At the r2SCAN level, Au4Zn3Ga [I4/mmm] shows a real part ε1 of the complex permittivity for 633 nm light of -18 and an Im(ε) at 633 nm of 19.

At the r2SCAN level, YNi4Ge2 [P42/mnm] shows a real part ε1 of the complex permittivity for 633 nm light of -5.8 and an Im(ε) at 633 nm of 18.

According to r2SCAN, CaY2S3 [Immm] has a real part ε1 of the complex permittivity for 633 nm light of -3.7 and an Im(ε) at 633 nm of 1.3.

According to r2SCAN, MgCu2-type PrFe2 has a real part ε1 of the complex permittivity for 633 nm light of -3.8 and an Im(ε) at 633 nm of 28.

According to r2SCAN, La2NiCu3As4 [P-4m2] has a real part ε1 of the complex permittivity for 633 nm light of 2.5 and an Im(ε) at 633 nm of 21.

At the r2SCAN level, NaLuPd6O8 [Pm-3] shows a real part ε1 of the complex permittivity for 633 nm light of 1.0 and an Im(ε) at 633 nm of 14.

At the r2SCAN level, Pd2CuZn3 [P-3m1] shows a real part ε1 of the complex permittivity for 633 nm light of -12 and an Im(ε) at 633 nm of 3.4.

At the r2SCAN level, PrPd2Al [Pnma] shows a real part ε1 of the complex permittivity for 633 nm light of -2.9 and an Im(ε) at 633 nm of 19.